Computed values

- cubic Be₃ZnSe₄ in P4̄3m, cubic, at 4 GPa: GFN1-xTB (tight binding) average volume per atom 17.8 Å^3/atom